Computed values

crystal	case	theory	remark	result
gaseous SiMe2(OMe)	name: methoxodimethylsilicon	ωB97X-D3(BJ)	-	zero-point energy correction 3.165 eV
gaseous CuCl(vtms)	name: chloro(vinyltrimethylsilane)copper	ωB97X-D3(BJ)	-	zero-point energy correction 4.281 eV
gaseous Si(nBu)Cl2	name: butyldichlorosilicon	ωB97X-D3(BJ)	-	zero-point energy correction 3.459 eV
gaseous GaI2	name: gallium diiodide	ωB97X-D3(BJ)	-	zero-point energy correction 0.035 eV
gaseous SiMe(NCO)	name: (isocyanato)(methyl)silicon	ωB97X-D3(BJ)	-	zero-point energy correction 1.352 eV; minimum harmonic frequency ω_min 82 cm⁻¹; highest harmonic frequency 3149 cm⁻¹
gaseous NiHI⁻	doublet, anion of: hydridoiodonickel	ωB97X-D3(BJ)	-	zero-point energy correction 0.173 eV
gaseous Fe(C2H4)(CO)3	name: tricarbonyl(ethylene)iron	ωB97X-D3(BJ)	a ground state's spin is unsure	zero-point energy correction 2.104 eV
gaseous Mn(OAc)⁻	sextet, anion of: (acetato)manganese	ωB97X-D3(BJ)	-	zero-point energy correction 1.376 eV; minimum harmonic frequency ω_min 21 cm⁻¹; highest harmonic frequency 3162 cm⁻¹
gaseous ZnS⁺	doublet, cation of: zinc monosulfide	ωB97X-D3(BJ)	-	zero-point energy correction 0.026 eV; harm. freq. 418 cm⁻¹
gaseous ZnFBr	name: bromofluorozinc	ωB97X-D3(BJ)	-	zero-point energy correction 0.078 eV
gaseous i-C3F7I⁺	doublet, cation of: heptafluoro-2-iodopropane	ωB97X-D3(BJ)	-	zero-point energy correction 1.062 eV
gaseous Cr(PF3)⁻	sextet, anion of: (trifluorophosphine)chromium	ωB97X-D3(BJ)	-	zero-point energy correction 0.227 eV; minimum harmonic frequency ω_min 93 cm⁻¹; highest harmonic frequency 798 cm⁻¹
gaseous TeO2F⁻	singlet, anion of: fluorodioxotellurium	ωB97X-D3(BJ)	-	zero-point energy correction 0.189 eV
gaseous GeHF⁺	doublet, cation of: fluorogermylene	ωB97X-D3(BJ)	-	zero-point energy correction 0.192 eV
gaseous WO2Me⁻	singlet, anion of: methyldioxotungsten	ωB97X-D3(BJ)	-	zero-point energy correction 1.072 eV; minimum harmonic frequency ω_min 98 cm⁻¹; highest harmonic frequency 3146 cm⁻¹
gaseous SiClI2⁻	singlet, anion of: chlorodiiodosilyl radical	ωB97X-D3(BJ)	-	zero-point energy correction 0.085 eV
gaseous BaMe⁻	singlet, anion of: methylbarium	ωB97X-D3(BJ)	-	zero-point energy correction 0.859 eV; minimum harmonic frequency ω_min 277 cm⁻¹; highest harmonic frequency 3002 cm⁻¹
gaseous PhCF3	name: trifluoromethylbenzene	ωB97X-D3(BJ)	-	zero-point energy correction 2.907 eV
gaseous Ta(allyl)Cl4	name: (allyl)tetrachlorotantalum	ωB97X-D3(BJ)	-	zero-point energy correction 2.089 eV
gaseous CoCp	name: (cyclopentadienyl)cobalt	ωB97X-D3(BJ)	-	zero-point energy correction 2.233 eV
gaseous FeO2⁻	sextet, anion of: iron dioxide	ωB97X-D3(BJ)	a ground state's spin is unsure	zero-point energy correction 0.113 eV
gaseous Bi(vinyl)	name: vinylbismuth	ωB97X-D3(BJ)	-	zero-point energy correction 1.119 eV; minimum harmonic frequency ω_min 232 cm⁻¹; highest harmonic frequency 3210 cm⁻¹
gaseous InMeBr⁻	singlet, anion of: bromo(methyl)indium	ωB97X-D3(BJ)	-	zero-point energy correction 0.931 eV; minimum harmonic frequency ω_min 80 cm⁻¹; highest harmonic frequency 3095 cm⁻¹
gaseous AsF2Cl	name: chlorodifluoroarsine	ωB97X-D3(BJ)	-	zero-point energy correction 0.162 eV
gaseous SrF⁻	singlet, anion of: strontium monofluoride	ωB97X-D3(BJ)	-	zero-point energy correction 0.026 eV; harm. freq. 417 cm⁻¹
gaseous RuHCl2⁻	triplet, anion of: dichlorohydridoruthenium	ωB97X-D3(BJ)	-	zero-point energy correction 0.217 eV
gaseous HfEt(NMe2)⁻	doublet, anion of: (dimethylamido)(ethyl)hafnium	ωB97X-D3(BJ)	more diffuse functions might bind the anion more	zero-point energy correction 3.878 eV
gaseous ZrS⁺	doublet, cation of: zirconium monosulfide	ωB97X-D3(BJ)	-	zero-point energy correction 0.038 eV; harm. freq. 617 cm⁻¹
gaseous InCl2(dmae)⁻	doublet, anion of: dichloro(2-dimethylaminoethoxo)indium	ωB97X-D3(BJ)	-	zero-point energy correction 3.997 eV
gaseous SnO(OH)	name: hydroxooxotin	ωB97X-D3(BJ)	-	zero-point energy correction 0.396 eV
gaseous CuF(dmap)	name: (1-dimethylamino-2-propoxo)fluorocopper	ωB97X-D3(BJ)	-	zero-point energy correction 4.795 eV
gaseous Mo(OMe)3⁺	singlet, cation of: trimethoxomolybdenum	ωB97X-D3(BJ)	a ground state's spin is unsure	zero-point energy correction 3.446 eV